Simulation summary

cuprite copper(I) oxide, B dopant on an O site (B_{O}), with the pure elements as reservoirs / HSE (remark: not checked against measurements) / formation energy with Fermi level in mid gap 3.97 eV / most stable charge with Fermi level in mid gap 0.00 e / formation energy with Fermi level at valence band top (charge +1) 3.11 eV / formation energy with Fermi level at valence band top (charge 0) 3.97 eV / formation energy with Fermi level at valence band top (charge -1) 5.27 eV
amorphous TiO2 with 4.1×10¹⁴ OH/cm², MoO2Cl2 adsorbed on a full inhibitor layer of 3-hexyne (bound by hexyne + H* → C6H11*; 2.7 per nm²), 1.46 nm² cell / transition-state theory on HSE06-D3(BJ)//r²SCAN+rVV10 (remark: not checked against measurements; one patch of a glass that a learned potential made; with estimated vibrations) / Arrhenius activation energy of molecular desorption (400 °C) 0.79 eV / log10 of the rate constant of molecular desorption in s⁻¹ (250 °C) 9.7 / log10 of the rate constant of molecular desorption in s⁻¹ (400 °C) 11.4 / log10 of the rate constant of molecular desorption in s⁻¹ (550 °C) 12.5
w-AlN:Sc with Sc at 25% of cation sites, (0001) film at -2% biaxial strain, one quasi-random Al36Sc12N48 cell / r²SCAN+rVV10 (remark: not checked against measurements) / longitudinal sound speed along c at open circuit 9.80 km/s
ligand redistribution AlH(CH3)2(g) + Al(C2H5)3(g) → Al(C2H5)(CH3)2(g) + AlH(C2H5)2(g) / ωB97X-D3(BJ) / Al-H distance (reacting bond in the first reactant) 1.59 Å / Al-H Mayer bond order (reacting bond in the first reactant) 0.94 / Hirshfeld charge on the Al in the first reactant 0.55 e / Al-C distance (reacting bond in the second reactant) 1.96 Å / Al-C Mayer bond order (reacting bond in the second reactant) 1.03 / Hirshfeld charge on the Al in the second reactant 0.57 e
amorphous SiO2 with a surface Si-CH3 density of 4.1 nm⁻², surface Si atom (bonded to 3 O and C; 1.6 Å below the surface's top heavy atom; one of 4 alike) / PBEsol ΔSCF on r²SCAN+rVV10 geometries (remark: its lab check passed, but had no case like this; one small patch, and a learned potential made the glass) / core-level Si 2p3/2 binding energy (from the vacuum level, calibrated to one measured line) 107.24 eV / core-level Si 2p3/2 binding-energy shift (relative to the substrate's own line) -0.59 eV
wurtzite CoO(0001) with 5.7 bridging OH per nm² (a model of cobalt's native oxide), tetrakis(dimethylamido)molybdenum adsorbed, 1.40 nm² cell, gas at 10 Pa / transition-state theory on optB88-vdW//r²SCAN+rVV10 (remark: not checked against measurements; an electron probably moves on adsorption; includes a rearrangement of the surface; this method nearly closes the oxide's gap) / log10 of the equilibrium fractional coverage by the intact molecule, ignoring reactions (250 °C) 0.0
solid Zn(C9H7N2)2 (C9H7N2 has SMILES c1ccc(-c2ccc[n-]2)nc1), molecular crystal, space group P41212, 4 formula units per primitive cell / r²SCAN+rVV10//rev-vdW-DF2 (remark: the same calculation in rev-vdW-DF2 missed its lab check on differences between like compounds) / static sublimation energy (no vibrations) 155.8 kJ/mol / sublimation enthalpy at 298 K (estimated as the static energy minus 2RT) 150.8 kJ/mol
gas-phase Co(CO)⁺ production via e⁻ + Co(SiCl3)(CO) → Co(CO)⁺ + SiCl3 + 2e⁻ / r²SCAN-D4//ωB97X-D3(BJ) (remark: not checked against measurements) / thermochemical threshold energy at 0 K 10.02 eV
Si(100)-(2×1), with one H on each dimer atom, C atom (in C5H3F6O2; bonded to H and 2 C) of reacted hexafluoroacetylacetone (enol) (turned into C5H3F6O2 (with H from the slab, on Si)), coverage 0.85 per nm² / r²SCAN on r²SCAN+rVV10 geometries (remark: other products may be lower) / Bader charge of C (ground state) 0.18 e / Bader charge of C (with the core hole, counting its charge) -1.23 e / adsorbate's gain of Bader electrons with the core hole (which overstates the charge transfer) 0.10
the reaction MoO2Cl2(g) + H2O(g) → Mo(s) + 3/2 O2(g) + 2 HCl(g) / ωB97M(2) with measured sublimation enthalpies (remark: the same calculation in ωB97M-V missed its lab check) / reaction enthalpy at 298 K 7.18 eV
reaction AsHI(g) + e⁻ → AsH(g) + I⁻(g) / B2GP-PLYP-D3(BJ)//ωB97X-D3(BJ) (remark: not checked against measurements) / thermochemical threshold energy at 0 K -0.87 eV
Cu (111), bare, reaction [C2F3O2]* + HfCl4 → Cl* + [C2F3O2]HfCl3* at a full inhibitor layer of CF3COOH (bound by CF3COOH → C2O2F3* + ½ H2; 6.1 per nm²), 1.48 nm² cell, gas at 10 Pa / transition-state theory on rev-vdW-DF2//r²SCAN+rVV10 (remark: not checked against measurements; from a constrained structure, not a true saddle; the top may be a constrained point on the way into the layer; with estimated vibrations) / Arrhenius activation energy of the reaction from the adsorbed state (250 °C) 1.89 eV / log10 of the rate constant of the reaction from the adsorbed state in s⁻¹ (250 °C) -5.1 / log10 of the reaction probability per collision (250 °C) -19.9